Formula & Space group & System & Functional & Remark & Result \\
\hline
rhombohedral Sc2TiInO6 & R3 & - & DFT-r2SCAN & - & crystallographic density D_x 4.912 g/cm^3; average nearest-neighbor distance 2.055 Å; lattice constant a 5.335 Å; cell parameter along the c axis 14.34 Å; average nearest-neighbor distance at the 3-coordinate In site 2.122 Å \\
rhombohedral Al3ScO6 & R-3 & - & MACE-MPA-0 (machine-learned potential) & without LO-TO splitting & highest phonon wavenumber at q = 0 (without LO–TO splitting) 771 cm-1 \\
tetragonal W8Re & I4/mmm & lattice parameters set to Nb8Re values & PET-OMat-S (machine-learned potential) & - & G_Hill 103.4 GPa; Young's modulus E in the Hill approximation 264.8 GPa; elastic stiffness coefficient c11 343.9 GPa; elastic stiffness coefficient c12 125.2 GPa; elastic stiffness coefficient c13 128.9 GPa; elastic stiffness coefficient c33 350.5 GPa \\
orthorhombic CrNi3 & Pmmm & - & MEAM (force field) & without LO-TO splitting & highest phonon wavenumber at q = 0 (without LO–TO splitting) 283 cm-1 \\